Simulation summary

1. La4Te3SeS2 (Pm): HSE06+D3(BJ) (remark: doubtful) effective mass of electrons 0.45 mₑ
2. Sr2SH2 (I4/mmm): MS2 effective mass of electrons 0.50 mₑ
3. KAlC2O6 (R-3): r2SCAN-L effective mass of electrons 1.37 mₑ
4. InAlGa2Sb4 (#38): TASK (remark: doubtful) effective mass of electrons 0.07 mₑ
5. Al2ZrO5 (#63): PBEsol+U effective mass of electrons 1.45 mₑ
6. YZrTaO6 (#102): DFT (PBEsol) effective mass of electrons 1.51 mₑ
7. RbNaGe2H6 (#6): DFT-LDA effective mass of electrons 0.40 mₑ
8. Cs3SO4F (P-43m): PBEsol+D4 effective mass of electrons 0.45 mₑ